First-principles data

* tetragonal Y$_{3}$Pd$_{2}$Mg (P4/mmm), same cell size and shape as Y$_{3}$Pd$_{2}$Al: DFT-r2SCAN mean distance to the nearest neighbour 3.021 Å, mean distance from the Mg site to its 14 nearest neighbours 3.374 Å
* Rb2TlScCl6 (P4/mmm), on the lattice of Cs2TlScCl6: DFT-r2SCAN mean distance to the nearest neighbour 2.801 Å, mean distance from the Rb site to its 12 nearest neighbours 3.954 Å
* tetragonal Mg$_{2}$Hf$_{2}$Sc (I4/mmm), same cell size and shape as Mg$_{2}$Hf$_{2}$Ti: DFT-r2SCAN mean distance to the nearest neighbour 3.018 Å, mean distance from the Sc site to its 12 nearest neighbours 3.122 Å
* monoclinic Ti$_{5}$In$_{2}$ (C2/m), uniaxially strained by -3% along [001], zero transverse strain: DFT-r2SCAN mean distance to the nearest neighbour 2.804 Å, shortest distance from Ti to its first shell of neighbours 2.781 Å, longest distance from Ti to its first shell of neighbours 3.214 Å
* Ta2Si (I4/mcm), +2.4% uniaxial strain along [110], other dimensions held: DFT-r2SCAN mean distance to the nearest neighbour 2.610 Å, shortest distance from Si to its first shell of neighbours 2.522 Å, longest distance from Si to its first shell of neighbours 2.671 Å
* orthorhombic Pd$_{4}$Zn$_{3}$Ag$_{2}$ (Immm), same cell size and shape as Pd$_{4}$Cd$_{3}$Ag$_{2}$: DFT-r2SCAN mean distance to the nearest neighbour 2.730 Å, mean distance from the Zn site to its 12 nearest neighbours 2.881 Å
* monoclinic Mg$_{2}$PbZnTe$_{4}$ (Cm), same cell size and shape as Mg$_{2}$CdZnTe$_{4}$: DFT-PBEsol mean distance to the nearest neighbour 2.737 Å, mean distance from the Pb site to its 4 nearest neighbours 3.017 Å
* rhombohedral In$_{2}$Sn$_{3}$S$_{3}$Te$_{3}$ (R3m), same cell size and shape as In$_{2}$Ge$_{3}$S$_{3}$Te$_{3}$: r2SCAN+rVV10 mean distance to the nearest neighbour 2.755 Å, mean distance from the Sn site to its 3 nearest neighbours 2.720 Å
* tetragonal Pb$_{4}$MgS$_{3}$Se$_{2}$ (I4mm), [100], [001] shear strain component = +3%: DFT-HSE06 (remark: doubtful: the cells may differ in a second way, such as a distortion that only some of them made, so their differences needn't come from the stated change) mean distance to the nearest neighbour 2.740 Å, shortest distance from Pb to its first shell of neighbours 2.794 Å, longest distance from Pb to its first shell of neighbours 3.393 Å
* orthorhombic Sc$_{4}$S$_{3}$ (Cmmm), [010], [100] shear strain component = +2.25%: DFT-r2SCAN mean distance to the nearest neighbour 2.552 Å, shortest distance from Sc to its first shell of neighbours 2.551 Å, longest distance from Sc to its first shell of neighbours 2.575 Å
* trigonal Ba$_{3}$CaHf$_{2}$O$_{8}$ (P$\bar{3}$m1), same cell size and shape as Ba$_{3}$CaGe$_{2}$O$_{8}$: DFT-HSE06 mean distance to the nearest neighbour 2.055 Å, mean distance from the Hf site to its 4 nearest neighbours 1.909 Å
* tetragonal W$_{2}$Co$_{4}$CuNi (P4/nmm), same cell size and shape as W$_{2}$Rh$_{4}$CuNi: DFT-r2SCAN mean distance to the nearest neighbour 2.635 Å, mean distance from the Co site to its 12 nearest neighbours 2.679 Å